DFT results

| crystal | space group | case | theory | remark | result |
|---|---|---|---|---|---|
| InTe | Fm-3m | -3% biaxial strain in the (111) plane | CHGNet 0.3.0 (machine-learned potential) | - | strain energy per atom 1.010 meV/atom; half-trace of the in-plane stress tensor (compression negative) -0.244 GPa |
| GaBAs2 | P-4m2 | +2% biaxial strain in the (001) plane, other dimensions held | PET-MAD-S 1.6 (machine-learned potential) | - | strain energy per atom 9.406 meV/atom; half-trace of the in-plane stress tensor (compression negative) 4.009 GPa |
| cubic BaF2 | Fm-3m | -2% biaxial strain in the (111) plane | WC | - | strain energy per atom 5.109 meV/atom; half-trace of the in-plane stress tensor (compression negative) -2.124 GPa |
| Al2 As1 In1 P2 | I-4m2 | (001) plane strained biaxially by -1.5% | GFN1-xTB (tight binding) | - | strain energy per atom 2.449 meV/atom; half-trace of the in-plane stress tensor (compression negative) -1.173 GPa |
| CuAu-ordered In0.5Ga0.5P | - | +3% biaxial strain parallel to (001), zero out-of-plane strain | LAK | - | strain energy per atom 19.54 meV/atom; half-trace of the in-plane stress tensor (compression negative) 4.238 GPa |
| alpha-Ti | - | (0001) plane strained biaxially by -1.2% | GFN1-xTB (tight binding) | - | strain energy per atom 3.976 meV/atom; half-trace of the in-plane stress tensor (compression negative) -3.378 GPa |
| zinc blende AlP | F-43m | (001) plane strained biaxially by -1.2% | PET-MAD-S 1.6 (machine-learned potential) | - | strain energy per atom 2.365 meV/atom; half-trace of the in-plane stress tensor (compression negative) -1.571 GPa |
| Ca1 Ga1 H1 Si1 | P3m1 | (0001) plane strained biaxially by +3% | r²SCAN | - | strain energy per atom 17.36 meV/atom; half-trace of the in-plane stress tensor (compression negative) 5.168 GPa |
| ordered ZnS0.5Te0.5 | R3m | +2.25% biaxial strain parallel to (0001), zero out-of-plane strain | GGA-PBEsol | - | strain energy per atom 8.302 meV/atom; half-trace of the in-plane stress tensor (compression negative) 2.859 GPa |
| zinc blende AlSb | - | +3% uniaxial deformation along [110] | SevenNet-0 (machine-learned potential) | - | strain energy per atom 3.873 meV/atom; uniaxial stress σ (positive in tension) 1.382 GPa |
| t-ZrO2 | - | (001) plane strained biaxially by +2% | rVV10 | - | strain energy per atom 14.59 meV/atom; half-trace of the in-plane stress tensor (compression negative) 9.846 GPa |
| hexagonal La2O3 | P-3m1 | -1% uniaxial deformation along [11-20] | GGA-PBEsol | - | strain energy per atom 0.495 meV/atom; uniaxial stress σ (positive in tension) -0.956 GPa |
| 3C-SiC | - | (001) plane strained biaxially by -2.4% | revTPSS | - | strain energy per atom 16.88 meV/atom; half-trace of the in-plane stress tensor (compression negative) -11.18 GPa |
| InAlP2 | P3m1 | +1.6% biaxial strain in the (0001) plane, other dimensions held | GFN1-xTB (tight binding) | - | strain energy per atom 5.753 meV/atom; half-trace of the in-plane stress tensor (compression negative) 2.376 GPa |
| ordered Sn0.25Si0.75 | Fmm2 | (001) plane strained biaxially by +1% | optB88-vdW | - | strain energy per atom 1.863 meV/atom; half-trace of the in-plane stress tensor (compression negative) 1.179 GPa |
| Pb2 S2 Se1 Sn1 | I4/mmm | (001) plane strained biaxially by +0.75% | LDA | - | strain energy per atom 1.361 meV/atom; half-trace of the in-plane stress tensor (compression negative) 1.167 GPa |
| InBN2 | P-4m2 | -2% biaxial strain in the (001) plane | PET-OMat-S (machine-learned potential) | - | strain energy per atom 8.612 meV/atom; half-trace of the in-plane stress tensor (compression negative) -6.910 GPa |
| C2 Si1 Ti1 | R3m | +1.5% biaxial strain parallel to (0001), zero out-of-plane strain | GGA-PBEsol | - | strain energy per atom 7.052 meV/atom; half-trace of the in-plane stress tensor (compression negative) 6.491 GPa |
| Mg1 O1 | Fm-3m | +2.4% biaxial strain parallel to (001), zero out-of-plane strain | rigid-ion Morse (force field) | - | strain energy per atom 12.38 meV/atom; half-trace of the in-plane stress tensor (compression negative) 8.049 GPa |
| hexagonal close-packed Y | - | (11-20) plane strained biaxially by +0.75% | MEAM (force field) | - | strain energy per atom 0.956 meV/atom; half-trace of the in-plane stress tensor (compression negative) 0.611 GPa |
| antifluorite Li2O | - | (001) plane strained biaxially by -3% | PET-OMAD-S (machine-learned potential) | - | strain energy per atom 10.48 meV/atom; half-trace of the in-plane stress tensor (compression negative) -7.446 GPa |
| cubic CdTe | - | +2% biaxial strain parallel to (001), zero out-of-plane strain | PET-MAD-S 1.6 (machine-learned potential) | - | strain energy per atom 6.515 meV/atom; half-trace of the in-plane stress tensor (compression negative) 1.441 GPa |
| Li | Fm-3m | +3.6% biaxial strain in the (110) plane | MEAM (force field) | - | strain energy per atom 4.414 meV/atom; half-trace of the in-plane stress tensor (compression negative) 0.897 GPa |
| tetragonal PbTiO3 | P4mm | (001) plane strained biaxially by +1.6% | PW91+SOC | doubtful: it relaxed to a cell whose proportions differ from the given one's by over 8% | strain energy per atom 3.372 meV/atom; half-trace of the in-plane stress tensor (compression negative) 2.238 GPa |
| cubic Rb2S | - | +2.25% uniaxial deformation along [001] | r²SCAN | - | strain energy per atom 1.422 meV/atom; uniaxial stress σ (positive in tension) 0.542 GPa |
| As1 B2 Sb1 | R3m | -0.75% uniaxial deformation along [0001] | MACE-MPA-0 (machine-learned potential) | - | strain energy per atom 0.550 meV/atom; uniaxial stress σ (positive in tension) -1.429 GPa |
| Br4 K2 Pd1 | P4/mmm | +2% uniaxial deformation along [001] | WC | - | strain energy per atom 0.635 meV/atom; uniaxial stress σ (positive in tension) 0.322 GPa |
| AlB2-type ZrB2 | P6/mmm | -1.6% biaxial strain in the (11-20) plane | PET-OMat-S (machine-learned potential) | - | strain energy per atom 9.785 meV/atom; half-trace of the in-plane stress tensor (compression negative) -9.864 GPa |
| O3-NaScO2 | R-3m | +2% biaxial strain in the (0001) plane, other dimensions held | PET-OMat-S (machine-learned potential) | - | strain energy per atom 9.344 meV/atom; half-trace of the in-plane stress tensor (compression negative) 5.968 GPa |
| B1 CaTe | - | (001) plane strained biaxially by +2% | PET-OMat-S (machine-learned potential) | - | strain energy per atom 6.911 meV/atom; half-trace of the in-plane stress tensor (compression negative) 1.587 GPa |
| Ga1 H1 Sn1 Sr1 | P3m1 | +1.5% uniaxial deformation along [0001] | PBE+D3 | - | strain energy per atom 0.730 meV/atom; uniaxial stress σ (positive in tension) 0.695 GPa |
| AlBAs2 | R3m | +1.6% biaxial strain in the (0001) plane, other dimensions held | PBEsol+D3(BJ) | - | strain energy per atom 5.461 meV/atom; half-trace of the in-plane stress tensor (compression negative) 3.147 GPa |